Relaxed structures from a DFT study of the ligand transfer F* + BCl3 → Cl* + BFCl2, which hands Cl to a top Al atom (originally bonded to 2 O and 2 F; already with 2 Cl in place of as many F) on fluorinated α-Al2O3(0001), with 10.2 F per nm²

They can include metastable forms and reference structures, such as a clean host or a free molecule. Learned potentials proposed many of the starting structures, and made any amorphous part.

A slab (Al56Cl2F26O70), relaxed in r2SCAN+rVV10 with the first 42 atoms held:
154
Lattice="12.5758 0 0 -6.2879 10.891 0 0 0 27.5" pbc="T T F"
F 8.126 1.446 6.001
F 3.639 3.002 6.001
F -0.848 4.56 6
F 7.23 6.113 6.001
F 2.74 7.672 6
F -1.755 9.225 6
F 6.331 10.783 6
Al 0.031 0.167 7.603
Al 8.114 1.724 7.604
Al 3.624 3.28 7.603
Al -0.867 4.836 7.604
Al 7.217 6.391 7.604
Al 2.726 7.947 7.604
Al -1.766 9.503 7.603
F 8.436 0.029 8.319
F 3.944 1.584 8.319
F -0.547 3.14 8.318
F 7.538 4.697 8.318
F 3.046 6.253 8.318
F -1.445 7.808 8.318
F 6.639 9.364 8.318
O 11.106 0.622 8.385
O 1.325 1.072 8.357
O 6.614 2.178 8.385
O 9.409 2.628 8.357
O 2.123 3.734 8.385
O 4.918 4.184 8.357
O -2.368 5.29 8.385
O 0.427 5.74 8.357
O 5.716 6.846 8.385
O -4.065 7.295 8.357
O 1.225 8.402 8.385
O 4.02 8.852 8.357
O -3.267 9.957 8.384
O -0.472 10.407 8.357
Al 5.508 1.033 9.221
Al 1.017 2.589 9.221
Al 9.102 4.145 9.221
Al 4.61 5.701 9.221
Al 0.118 7.257 9.221
Al -4.372 8.813 9.221
Al 3.712 10.369 9.221
Al 2.662 0.47 9.545
Al 10.747 2.025 9.54
Al 6.252 3.579 9.548
Al 1.765 5.136 9.544
Al -2.726 6.694 9.538
Al 5.357 8.25 9.54
Al 0.866 9.806 9.543
O 4.285 0.116 10.475
O 6.811 0.529 10.492
O 9.609 0.899 10.463
O -0.202 1.666 10.465
O 2.326 2.079 10.499
O 5.114 2.456 10.482
O 7.878 3.22 10.469
O 10.407 3.636 10.484
O 0.63 4.009 10.466
O 3.394 4.774 10.477
O 5.913 5.191 10.49
O 8.714 5.567 10.46
O -1.1 6.332 10.464
O 1.424 6.748 10.485
O 4.221 7.123 10.462
O 6.984 7.891 10.462
O -3.067 8.306 10.483
O -0.272 8.679 10.463
O 2.491 9.446 10.465
O 5.016 9.86 10.484
O -4.764 10.235 10.464
Al 0.013 0.01 11.294
Al 8.103 1.565 11.298
Al 3.606 3.123 11.321
Al -0.882 4.674 11.29
Al 7.204 6.237 11.284
Al 2.711 7.789 11.29
Al -1.783 9.347 11.288
Al 5.371 1.031 11.843
Al 0.885 2.578 11.824
Al 8.973 4.139 11.812
Al 4.48 5.699 11.824
Al -0.016 7.252 11.814
Al -4.51 8.814 11.817
Al 3.576 10.366 11.817
O 8.349 0.142 12.645
O 11.146 0.515 12.621
O 1.098 0.922 12.646
O 9.181 2.484 12.638
O -0.629 3.246 12.647
O 2.17 3.624 12.63
O 7.468 4.824 12.632
O -2.32 5.177 12.621
O 0.202 5.594 12.639
O 2.965 6.368 12.64
O 5.765 6.75 12.616
O 8.29 7.157 12.638
O -1.529 7.909 12.643
O 1.27 8.293 12.618
O 3.793 8.711 12.642
O 6.553 9.475 12.645
O -3.224 9.849 12.623
O -0.699 10.254 12.646
O 3.883 1.701 12.72
O 6.645 2.077 12.654
O 4.7 4.036 12.681
Al 2.727 0.558 13.612
Al 10.796 2.123 13.571
Al 6.352 3.718 13.56
Al 1.821 5.25 13.563
Al -2.663 6.779 13.574
Al 5.416 8.355 13.576
Al 0.935 9.894 13.563
Al 12.451 0.008 13.884
Al 7.937 1.554 13.905
Al 3.436 3.116 13.939
Al -1.014 4.668 13.883
Al 7.08 6.26 13.874
Al 2.576 7.784 13.885
Al -1.928 9.311 13.87
O 6.859 0.381 14.734
O 2.298 1.965 14.726
O 7.685 3.1 14.733
O 10.455 3.532 14.729
O 3.139 4.673 14.743
O 5.973 5.129 14.707
O 1.456 6.653 14.718
O -3.032 8.178 14.723
O 5.053 9.76 14.729
F 9.514 1.014 14.794
O -0.458 1.512 14.763
F 0.536 4.123 14.804
F 8.639 5.687 14.793
O -1.325 6.181 14.753
F 4.144 7.243 14.793
O 6.763 7.763 14.755
F -0.36 8.773 14.804
O 2.272 9.294 14.755
F -4.848 10.346 14.801
O -2.237 10.796 14.779
Al 0.817 2.429 15.523
Al 8.963 3.996 15.51
Al 4.462 5.545 15.497
Al -0.037 7.082 15.523
Al -4.517 8.656 15.517
Al 3.553 10.213 15.511
Al 5.413 0.475 15.735
Cl 4.983 2.66 15.714
F 0.814 2.705 17.127
F 8.921 4.25 17.117
F 4.455 5.815 17.103
F -0.04 7.279 17.136
F -4.531 8.928 17.12
F 3.536 10.506 17.112
Cl -0.708 10.662 17.669

A slab (Al56BCl5F26O70), relaxed in r2SCAN+rVV10 with the first 42 atoms held:
158
Lattice="12.5758 0 0 -6.2879 10.891 0 0 0 27.5" pbc="T T F"
F 8.126 1.446 6.001
F 3.639 3.002 6.001
F -0.848 4.56 6
F 7.23 6.113 6.001
F 2.74 7.672 6
F -1.755 9.225 6
F 6.331 10.783 6
Al 0.031 0.167 7.603
Al 8.114 1.724 7.604
Al 3.624 3.28 7.603
Al -0.867 4.836 7.604
Al 7.217 6.391 7.604
Al 2.726 7.947 7.604
Al -1.766 9.503 7.603
F 8.436 0.029 8.319
F 3.944 1.584 8.319
F -0.547 3.14 8.318
F 7.538 4.697 8.318
F 3.046 6.253 8.318
F -1.445 7.808 8.318
F 6.639 9.364 8.318
O 11.106 0.622 8.385
O 1.325 1.072 8.357
O 6.614 2.178 8.385
O 9.409 2.628 8.357
O 2.123 3.734 8.385
O 4.918 4.184 8.357
O -2.368 5.29 8.385
O 0.427 5.74 8.357
O 5.716 6.846 8.385
O -4.065 7.295 8.357
O 1.225 8.402 8.385
O 4.02 8.852 8.357
O -3.267 9.957 8.384
O -0.472 10.407 8.357
Al 5.508 1.033 9.221
Al 1.017 2.589 9.221
Al 9.102 4.145 9.221
Al 4.61 5.701 9.221
Al 0.118 7.257 9.221
Al -4.372 8.813 9.221
Al 3.712 10.369 9.221
Al 2.662 0.47 9.545
Al 10.748 2.025 9.54
Al 6.252 3.579 9.547
Al 1.764 5.136 9.545
Al -2.725 6.694 9.538
Al 5.357 8.25 9.539
Al 0.866 9.806 9.543
O 4.286 0.116 10.477
O 6.81 0.53 10.494
O 9.61 0.9 10.465
O -0.201 1.665 10.466
O 2.327 2.079 10.5
O 5.115 2.457 10.484
O 7.88 3.217 10.469
O 10.407 3.633 10.484
O 0.629 4.009 10.468
O 3.393 4.774 10.478
O 5.911 5.192 10.487
O 8.715 5.567 10.456
O -1.099 6.333 10.463
O 1.424 6.748 10.484
O 4.219 7.123 10.461
O 6.983 7.893 10.458
O -3.066 8.308 10.482
O -0.273 8.68 10.465
O 2.49 9.447 10.465
O 5.015 9.861 10.485
O -4.763 10.236 10.464
Al 0.013 0.009 11.294
Al 8.104 1.564 11.298
Al 3.606 3.124 11.321
Al -0.885 4.675 11.291
Al 7.204 6.237 11.279
Al 2.71 7.789 11.288
Al -1.783 9.346 11.291
Al 5.372 1.031 11.844
Al 0.884 2.578 11.825
Al 8.974 4.141 11.814
Al 4.481 5.7 11.822
Al -0.02 7.251 11.817
Al -4.508 8.814 11.814
Al 3.577 10.366 11.817
O 8.348 0.145 12.645
O 11.148 0.515 12.623
O 9.182 2.486 12.648
O 2.171 3.623 12.632
O 7.459 4.822 12.61
O -2.309 5.174 12.611
O 0.205 5.594 12.642
O 2.966 6.368 12.641
O 5.764 6.749 12.614
O 8.288 7.162 12.625
O -1.534 7.904 12.648
O 1.269 8.292 12.618
O 3.793 8.711 12.642
O 6.556 9.476 12.645
O -3.224 9.849 12.626
O -0.699 10.254 12.649
O 1.099 0.922 12.651
O 3.885 1.701 12.723
O 6.646 2.08 12.659
O -0.627 3.245 12.654
O 4.699 4.036 12.682
Al 2.729 0.556 13.614
Al 10.8 2.124 13.575
Al 6.356 3.725 13.552
Al 1.823 5.249 13.564
Al -2.677 6.764 13.585
Al 5.42 8.35 13.571
Al 0.935 9.896 13.56
Al 12.453 0.005 13.884
Al 7.936 1.561 13.907
Al 3.438 3.117 13.939
Al -1.014 4.673 13.884
Al 7.093 6.254 13.866
Al 2.576 7.783 13.881
Al -1.931 9.304 13.872
O 6.864 0.384 14.737
O 2.299 1.966 14.728
O 7.685 3.118 14.737
O 10.462 3.543 14.744
O 3.143 4.674 14.746
O 5.979 5.129 14.704
F 8.659 5.669 14.69
O 1.459 6.653 14.719
O -3.034 8.175 14.728
O 5.057 9.754 14.725
F 9.518 1.003 14.793
O -0.458 1.509 14.766
F 0.538 4.124 14.811
O -1.32 6.183 14.758
F 4.143 7.243 14.795
O 6.764 7.756 14.751
F -0.359 8.774 14.809
O 2.27 9.293 14.751
F -4.849 10.342 14.812
O -2.235 10.792 14.784
Al 0.817 2.429 15.523
Al 4.469 5.548 15.492
Al -0.034 7.085 15.522
Al -4.52 8.646 15.517
Al 3.557 10.199 15.504
Al 8.986 3.892 15.61
Al 5.415 0.475 15.734
Cl 4.982 2.658 15.726
F 8.9 5.075 16.962
F 0.8 2.689 17.131
F 4.482 5.805 17.101
F -0.036 7.281 17.137
F -4.537 8.88 17.129
F 3.544 10.438 17.116
Cl 9.141 2.541 17.46
Cl -0.693 10.671 17.673
B 9.129 4.349 18.324
Cl -1.843 4.769 18.9
Cl 7.701 4.561 19.319

A slab (Al56BCl5F26O70), relaxed in r2SCAN+rVV10 with the first 42 atoms held:
158
Lattice="12.5758 0 0 -6.2879 10.891 0 0 0 27.5" pbc="T T F"
F 8.126 1.446 6.001
F 3.639 3.002 6.001
F -0.848 4.56 6
F 7.23 6.113 6.001
F 2.74 7.672 6
F -1.755 9.225 6
F 6.331 10.783 6
Al 0.031 0.167 7.603
Al 8.114 1.724 7.604
Al 3.624 3.28 7.603
Al -0.867 4.836 7.604
Al 7.217 6.391 7.604
Al 2.726 7.947 7.604
Al -1.766 9.503 7.603
F 8.436 0.029 8.319
F 3.944 1.584 8.319
F -0.547 3.14 8.318
F 7.538 4.697 8.318
F 3.046 6.253 8.318
F -1.445 7.808 8.318
F 6.639 9.364 8.318
O 11.106 0.622 8.385
O 1.325 1.072 8.357
O 6.614 2.178 8.385
O 9.409 2.628 8.357
O 2.123 3.734 8.385
O 4.918 4.184 8.357
O -2.368 5.29 8.385
O 0.427 5.74 8.357
O 5.716 6.846 8.385
O -4.065 7.295 8.357
O 1.225 8.402 8.385
O 4.02 8.852 8.357
O -3.267 9.957 8.384
O -0.472 10.407 8.357
Al 5.508 1.033 9.221
Al 1.017 2.589 9.221
Al 9.102 4.145 9.221
Al 4.61 5.701 9.221
Al 0.118 7.257 9.221
Al -4.372 8.813 9.221
Al 3.712 10.369 9.221
Al 2.662 0.47 9.546
Al 10.748 2.024 9.54
Al 6.251 3.578 9.549
Al 1.766 5.137 9.543
Al -2.726 6.694 9.537
Al 5.357 8.25 9.54
Al 0.866 9.807 9.542
O 4.285 0.117 10.477
O 6.81 0.529 10.492
O 9.61 0.899 10.463
O -0.2 1.664 10.466
O 2.326 2.078 10.501
O 5.113 2.456 10.485
O 7.879 3.219 10.469
O 10.407 3.636 10.482
O 0.63 4.009 10.464
O 3.394 4.774 10.478
O 5.913 5.19 10.489
O 8.713 5.567 10.459
O -1.101 6.333 10.461
O 1.424 6.749 10.483
O 4.22 7.122 10.461
O 6.984 7.892 10.461
O -3.067 8.308 10.484
O -0.272 8.68 10.463
O 2.491 9.446 10.464
O 5.016 9.861 10.485
O -4.763 10.235 10.466
Al 0.013 0.009 11.297
Al 8.102 1.563 11.298
Al 3.604 3.124 11.324
Al -0.881 4.675 11.285
Al 7.203 6.237 11.281
Al 2.711 7.789 11.289
Al -1.782 9.348 11.289
Al 5.369 1.032 11.846
Al 0.886 2.577 11.825
Al 8.972 4.138 11.811
Al 4.478 5.697 11.824
Al -0.016 7.253 11.812
Al -4.508 8.816 11.818
Al 3.578 10.366 11.816
O 8.352 0.142 12.643
O 11.149 0.514 12.623
O 9.183 2.483 12.638
O -0.63 3.245 12.642
O 2.173 3.621 12.632
O 7.467 4.822 12.631
O -2.321 5.178 12.617
O 0.2 5.597 12.631
O 2.964 6.367 12.64
O 5.764 6.748 12.612
O 8.289 7.157 12.636
O -1.53 7.91 12.641
O 1.27 8.293 12.616
O 3.793 8.71 12.64
O 6.555 9.476 12.647
O -3.225 9.852 12.631
O -0.701 10.255 12.647
O 1.1 0.923 12.658
O 3.881 1.699 12.731
O 6.648 2.077 12.652
O 4.699 4.035 12.681
Al 2.727 0.558 13.629
Al 10.798 2.124 13.569
Al 6.351 3.714 13.563
Al 1.817 5.247 13.566
Al -2.663 6.779 13.57
Al 5.414 8.354 13.573
Al 0.937 9.895 13.56
Al 12.453 0.006 13.889
Al 7.941 1.554 13.905
Al 3.436 3.117 13.945
Al -1.014 4.672 13.874
Al 7.078 6.256 13.867
Al 2.575 7.782 13.882
Al -1.927 9.312 13.872
O 6.862 0.381 14.726
O 2.292 1.973 14.748
O 7.693 3.102 14.731
O 10.462 3.534 14.726
O 3.142 4.676 14.748
O 5.974 5.127 14.706
O -1.325 6.182 14.749
O 1.454 6.654 14.716
O 6.758 7.758 14.747
O -3.03 8.175 14.72
O 5.053 9.757 14.727
F 9.515 1.012 14.803
O -0.457 1.511 14.766
F 0.55 4.138 14.759
F 8.641 5.688 14.786
F 4.144 7.243 14.789
F -0.36 8.771 14.804
O 2.272 9.294 14.752
F -4.849 10.336 14.822
O -2.235 10.791 14.796
Al 0.802 2.45 15.521
Al 8.97 4.001 15.506
Al 4.466 5.548 15.497
Al -0.038 7.082 15.522
Al -4.518 8.635 15.513
Al 3.553 10.207 15.513
Al 5.425 0.471 15.74
Cl 4.998 2.657 15.693
F 0.622 2.932 17.075
F 8.924 4.264 17.112
F 4.474 5.837 17.101
F -0.039 7.275 17.136
F -4.53 8.807 17.131
F 3.547 10.474 17.118
Cl -0.578 10.657 17.661
Cl 2.219 0.613 18.205
Cl 3.315 3.379 18.761
B 2.136 2.135 19.078
Cl 0.947 2.344 20.316

A slab (Al56BCl5F26O70), relaxed in r2SCAN+rVV10 with the first 42 atoms held:
158
Lattice="12.5758 0 0 -6.2879 10.891 0 0 0 27.5" pbc="T T F"
F 8.126 1.446 6.001
F 3.639 3.002 6.001
F -0.848 4.56 6
F 7.23 6.113 6.001
F 2.74 7.672 6
F -1.755 9.225 6
F 6.331 10.783 6
Al 0.031 0.167 7.603
Al 8.114 1.724 7.604
Al 3.624 3.28 7.603
Al -0.867 4.836 7.604
Al 7.217 6.391 7.604
Al 2.726 7.947 7.604
Al -1.766 9.503 7.603
F 8.436 0.029 8.319
F 3.944 1.584 8.319
F -0.547 3.14 8.318
F 7.538 4.697 8.318
F 3.046 6.253 8.318
F -1.445 7.808 8.318
F 6.639 9.364 8.318
O 11.106 0.622 8.385
O 1.325 1.072 8.357
O 6.614 2.178 8.385
O 9.409 2.628 8.357
O 2.123 3.734 8.385
O 4.918 4.184 8.357
O -2.368 5.29 8.385
O 0.427 5.74 8.357
O 5.716 6.846 8.385
O -4.065 7.295 8.357
O 1.225 8.402 8.385
O 4.02 8.852 8.357
O -3.267 9.957 8.384
O -0.472 10.407 8.357
Al 5.508 1.033 9.221
Al 1.017 2.589 9.221
Al 9.102 4.145 9.221
Al 4.61 5.701 9.221
Al 0.118 7.257 9.221
Al -4.372 8.813 9.221
Al 3.712 10.369 9.221
Al 2.661 0.47 9.546
Al 10.749 2.024 9.54
Al 6.251 3.579 9.548
Al 1.766 5.137 9.543
Al -2.726 6.694 9.538
Al 5.357 8.25 9.541
Al 0.866 9.806 9.541
O 4.284 0.117 10.476
O 6.811 0.529 10.49
O 9.612 0.9 10.462
O -0.2 1.664 10.467
O 2.327 2.078 10.501
O 5.112 2.456 10.484
O 7.879 3.22 10.468
O 10.407 3.636 10.482
O 0.631 4.008 10.464
O 3.394 4.774 10.478
O 5.913 5.191 10.491
O 8.713 5.568 10.46
O -1.101 6.333 10.461
O 1.424 6.748 10.481
O 4.22 7.122 10.461
O 6.984 7.892 10.463
O -3.068 8.307 10.485
O -0.273 8.679 10.462
O 2.492 9.446 10.462
O 5.017 9.861 10.487
O -4.764 10.235 10.468
Al 0.013 0.009 11.301
Al 8.104 1.563 11.294
Al 3.604 3.124 11.323
Al -0.881 4.674 11.285
Al 7.203 6.238 11.285
Al 2.71 7.789 11.287
Al -1.783 9.348 11.289
Al 5.37 1.032 11.844
Al 0.886 2.576 11.825
Al 8.973 4.14 11.811
Al 4.479 5.699 11.825
Al -0.019 7.251 11.811
Al -4.51 8.816 11.821
Al 3.58 10.366 11.816
O 8.353 0.143 12.637
O 11.149 0.515 12.628
O 6.647 2.08 12.647
O 9.183 2.484 12.637
O -0.631 3.246 12.641
O 2.173 3.62 12.631
O 7.469 4.825 12.633
O -2.323 5.179 12.618
O 0.199 5.596 12.63
O 2.963 6.365 12.639
O 5.763 6.749 12.617
O 8.288 7.158 12.64
O -1.531 7.91 12.64
O 1.27 8.291 12.609
O 3.794 8.71 12.64
O -3.226 9.852 12.631
O -0.701 10.254 12.643
O 1.099 0.923 12.659
O 3.885 1.699 12.731
O 4.7 4.035 12.683
O 6.554 9.477 12.654
Al 0.936 9.894 13.549
Al 2.73 0.557 13.626
Al 10.799 2.125 13.569
Al 6.354 3.717 13.558
Al 1.816 5.245 13.564
Al -2.664 6.781 13.572
Al 5.413 8.356 13.58
Al 12.452 0.008 13.899
Al 7.942 1.556 13.896
Al 3.438 3.115 13.945
Al -1.017 4.672 13.874
Al 7.077 6.26 13.875
Al 2.572 7.779 13.877
Al -1.927 9.311 13.873
O 6.864 0.384 14.712
O 2.296 1.968 14.741
O 7.685 3.099 14.729
O 10.458 3.534 14.725
O 3.142 4.673 14.746
O 5.972 5.125 14.708
O -1.327 6.182 14.749
O 1.453 6.652 14.713
O -3.033 8.177 14.72
O 2.262 9.29 14.737
O 5.044 9.762 14.737
F 9.515 1.013 14.8
O -0.454 1.52 14.77
F 0.546 4.137 14.759
F 8.637 5.684 14.798
F 4.141 7.244 14.79
O 6.758 7.762 14.755
F -0.362 8.768 14.801
F -4.85 10.339 14.83
O -2.23 10.792 14.795
Al 0.814 2.452 15.523
Al 8.965 3.993 15.508
Al 4.462 5.548 15.498
Al -0.038 7.081 15.521
Al -4.517 8.642 15.525
Al 3.533 10.206 15.504
Al 5.436 0.469 15.733
Cl 4.983 2.65 15.734
F 0.757 2.953 17.08
F 8.931 4.207 17.121
F 4.455 5.83 17.102
F -0.041 7.262 17.136
F -4.5 8.786 17.145
F 3.429 10.449 17.11
Cl -0.511 10.609 17.629
Cl 12.323 0.247 18.218
Cl 2.704 0.848 18.292
B 1.098 1.082 18.944
Cl 0.866 2.057 20.352

A slab (Al56Cl3F25O70), relaxed in r2SCAN+rVV10 with the first 42 atoms held:
154
Lattice="12.5758 0 0 -6.2879 10.891 0 0 0 27.5" pbc="T T F"
F 8.126 1.446 6.001
F 3.639 3.002 6.001
F -0.848 4.56 6
F 7.23 6.113 6.001
F 2.74 7.672 6
F -1.755 9.225 6
F 6.331 10.783 6
Al 0.031 0.167 7.603
Al 8.114 1.724 7.604
Al 3.624 3.28 7.603
Al -0.867 4.836 7.604
Al 7.217 6.391 7.604
Al 2.726 7.947 7.604
Al -1.766 9.503 7.603
F 8.436 0.029 8.319
F 3.944 1.584 8.319
F -0.547 3.14 8.318
F 7.538 4.697 8.318
F 3.046 6.253 8.318
F -1.445 7.808 8.318
F 6.639 9.364 8.318
O 11.106 0.622 8.385
O 1.325 1.072 8.357
O 6.614 2.178 8.385
O 9.409 2.628 8.357
O 2.123 3.734 8.385
O 4.918 4.184 8.357
O -2.368 5.29 8.385
O 0.427 5.74 8.357
O 5.716 6.846 8.385
O -4.065 7.295 8.357
O 1.225 8.402 8.385
O 4.02 8.852 8.357
O -3.267 9.957 8.384
O -0.472 10.407 8.357
Al 5.508 1.033 9.221
Al 1.017 2.589 9.221
Al 9.102 4.145 9.221
Al 4.61 5.701 9.221
Al 0.118 7.257 9.221
Al -4.372 8.813 9.221
Al 3.712 10.369 9.221
Al 2.662 0.47 9.545
Al 10.747 2.025 9.54
Al 6.252 3.579 9.547
Al 1.765 5.136 9.544
Al -2.726 6.694 9.538
Al 5.357 8.25 9.54
Al 0.866 9.807 9.542
O 4.285 0.116 10.475
O 6.81 0.529 10.492
O 9.609 0.899 10.463
O -0.202 1.666 10.464
O 2.326 2.079 10.498
O 5.114 2.457 10.482
O 7.878 3.22 10.469
O 10.407 3.636 10.484
O 0.629 4.01 10.466
O 3.394 4.774 10.477
O 5.913 5.191 10.491
O 8.714 5.567 10.46
O -1.1 6.332 10.464
O 1.424 6.748 10.485
O 4.22 7.122 10.462
O 6.985 7.891 10.462
O -3.067 8.306 10.483
O -0.272 8.679 10.463
O 2.491 9.446 10.464
O 5.016 9.86 10.484
O -4.764 10.235 10.464
Al 0.012 0.01 11.293
Al 8.103 1.564 11.298
Al 3.605 3.123 11.321
Al -0.882 4.674 11.291
Al 7.204 6.237 11.284
Al 2.711 7.789 11.289
Al -1.783 9.347 11.288
Al 5.371 1.031 11.843
Al 0.884 2.578 11.824
Al 8.973 4.139 11.813
Al 4.48 5.699 11.824
Al -0.016 7.252 11.814
Al -4.51 8.815 11.817
Al 3.576 10.366 11.817
O 8.348 0.143 12.643
O 11.147 0.515 12.619
O 1.098 0.922 12.647
O 9.181 2.484 12.638
O -0.629 3.247 12.648
O 2.17 3.624 12.63
O 7.468 4.824 12.633
O -2.32 5.177 12.622
O 0.202 5.594 12.64
O 2.966 6.368 12.64
O 5.765 6.75 12.616
O 8.29 7.158 12.639
O -1.53 7.909 12.643
O 1.27 8.292 12.618
O 3.793 8.71 12.639
O 6.554 9.475 12.645
O -3.224 9.849 12.623
O -0.699 10.255 12.646
O 3.883 1.701 12.719
O 6.645 2.078 12.654
O 4.7 4.036 12.682
Al 2.727 0.558 13.611
Al 10.795 2.122 13.571
Al 6.352 3.717 13.561
Al 1.821 5.25 13.564
Al -2.663 6.779 13.574
Al 5.415 8.356 13.575
Al 0.936 9.895 13.562
Al 12.449 0.008 13.883
Al 7.938 1.553 13.905
Al 3.436 3.116 13.938
Al -1.014 4.668 13.884
Al 7.079 6.26 13.874
Al 2.577 7.784 13.883
Al -1.928 9.312 13.87
O 6.859 0.38 14.735
O 2.298 1.965 14.725
O 7.685 3.1 14.733
O 10.455 3.532 14.73
O 3.14 4.674 14.743
O 5.973 5.129 14.707
O 1.456 6.654 14.717
O -3.032 8.178 14.724
O 2.276 9.297 14.749
O 5.049 9.76 14.724
F 9.517 1.01 14.791
O -0.457 1.512 14.761
F 0.536 4.123 14.808
F 8.639 5.686 14.793
O -1.325 6.181 14.754
F 4.144 7.244 14.792
O 6.762 7.763 14.755
F -0.36 8.773 14.805
F -4.849 10.346 14.801
O -2.237 10.796 14.78
Al 0.818 2.426 15.524
Al 8.963 3.997 15.51
Al 4.462 5.546 15.497
Al -0.036 7.084 15.522
Al -4.518 8.657 15.516
Al 3.555 10.204 15.531
Al 5.413 0.475 15.735
Cl 4.983 2.66 15.715
F 0.813 2.694 17.129
F 8.922 4.245 17.118
F 4.455 5.816 17.103
F -0.037 7.282 17.136
F -4.533 8.931 17.12
Cl 3.536 10.515 17.567
Cl -0.716 10.663 17.67
